Simulation summary

HSE06 gives the N–Si complex (N$_{\mathrm{O}}$–Si$_{\mathrm{La}}$) in hexagonal La$_{2}$O$_{3}$ (charge -1, spin 1/2, on the O site with 4 La at a mean 2.39 Å, about C1 symmetry, nucleus: La with 7 O at 2.32 to 2.74 Å, 6.71 Å from the atom with the most spin) (remark: this charge is never the stable one; the cell is far too small for this state; the isotropic part lacks core polarization) an eigenvalue of the ¹³⁹La hyperfine interaction tensor with the smallest absolute value of 22.6 MHz, a middle eigenvalue of the ¹³⁹La hyperfine interaction tensor (ordered by absolute value) of 23.6 MHz and a ¹³⁹La A-tensor principal component (largest in magnitude) of 24.0 MHz.